HSE run on TcYI (R-3m, rhombohedral) finished: calculated band gap = 0.00 eV
r²SCAN run on TiLi8O6 (R-3, rhombohedral) finished: mean atomic volume = 8.2 A^3/atom
r2SCAN+U run on RbLi2FeO3 (Cmcm) finished: formation enthalpy = -1.78 eV per atom
r²SCAN run on IrNi8 (I4/mmm, tetragonal) finished: net magnetization = 0.80 μB/atom
r²SCAN run on Rb3BP2 (C2/c, monoclinic) finished: compression modulus = 18 GPa
PBEsol+DMFT at 600 K with a fixed double counting run on hexagonal Co2Ge (P63/mmc) finished: relative DMFT spectral weight of the magnetic ions at the poorer gap edge (taken as 0 for no gap or a gap set by a wide band) = 0.00 %
r2SCAN+DMFT at 600 K with a fixed double counting, paramagnetic run on Fe2MnB4 (Immm, orthorhombic) finished: DMFT gap in the paramagnetic phase = 0.0 eV, instantaneous on-site magnetic moment m_inst (DMFT) = 2.143 μ_B, long-lived local magnetic moment (DMFT) = 1.09 μ_B
r²SCAN run on Ir5FeMg2B2 (P4/mbm, tetragonal) finished: net magnetization = 0.00 μB/atom
r²SCAN run on IrPdO4 (P2/m, monoclinic) finished: compression modulus = 200 GPa
r²SCAN run on orthorhombic magnesium tin nitride finished: mean atomic volume = 13.9 A^3/atom
r²SCAN run on SnSrLi2Se4 (I-42m, tetragonal) finished: mean atomic volume = 25.7 A^3/atom
r²SCAN run on ZrHf5C4 (C2/m, monoclinic) finished: density = 11.41 g cm⁻³, formation energy with respect to competing phases = 78 meV/atom, cohesion energy = 7.68 eV per atom, density of states at the Fermi level = 0.59 per eV per atom
r²SCAN run on PtSi3P2 (P1), (10-1) surface (remark: may be polar) finished: specific surface energy = 1.43 J/m^2
r²SCAN run on Ti3H2 (Immm, orthorhombic) finished: mean atomic volume = 11.4 A^3/atom
r²SCAN run on MgLiCsS2 (I-4m2, tetragonal) finished: net magnetization = 0.00 μB/atom
Boltzmann equation in PET-OMat, on a structure that the potential relaxed and DFT didn't run on YMnO3 (P63cm), temperature: 300 (remark: without scattering by spins) finished: MLIP-BTE ⟨κ_lat⟩ at 300 K = 9.95 W/m-K, lattice contribution to the thermal conductivity at 300 K, maximum over all directions (Boltzmann transport, machine-learnt potential) = 12.00 W/m-K, smallest eigenvalue of κ_lat (ML potential, phonon BTE, T = 300 K) = 8.92 W/m-K, κ_L,max/κ_L,min at 300 K (MLIP, BTE) = 1.35, directionally averaged lattice thermal conductivity κ_L of the isotopically pure crystal at 300 K from the phonon BTE with an ML potential = 10.00 W/m-K, lattice thermal conductivity along the a axis at 300 K from the Boltzmann transport equation with a machine learning interatomic potential = 8.92 W/m-K